Computed values

Formula  Symmetry  Theory  Magnetization M [μB per atom]
O12Sr3Ta4  Im-3  r2SCAN meta-GGA  0.00